Computed values

1. AlO4ScZn in R3m: MACE-MPA-0 (machine-learned potential) G_VRH 67.23 GPa, Hill-averaged Young's modulus 178.4 GPa, stiffness matrix element C11 270.1 GPa, stiffness matrix element C12 125.0 GPa, stiffness matrix element C13 118.9 GPa, stiffness matrix element C33 276.3 GPa
2. C2SiW in P63mc: SevenNet-l3i5 (machine-learned potential) G_VRH 72.64 GPa, Hill-averaged Young's modulus 200.1 GPa, stiffness matrix element C11 406.5 GPa, stiffness matrix element C12 185.7 GPa, stiffness matrix element C13 207.8 GPa, stiffness matrix element C33 437.8 GPa
3. CaPZn2 in Cm: PET-OMat-S (machine-learned potential) G_VRH 11.23 GPa, Hill-averaged Young's modulus 31.50 GPa, Poisson's ratio (Voigt–Reuss–Hill average) 0.402, polycrystalline longitudinal sound velocity 4.137 km s⁻¹, polycrystalline transverse sound velocity 1.672 km s⁻¹, Debye temperature derived from elastic moduli 204.8 K
4. BaFe2O6 in P-31m: PBEsol (remark: not the ground state) G_VRH 40.37 GPa, Hill-averaged Young's modulus 107.5 GPa, stiffness matrix element C11 194.1 GPa, stiffness matrix element C12 90.72 GPa, stiffness matrix element C13 68.02 GPa, stiffness matrix element C33 138.6 GPa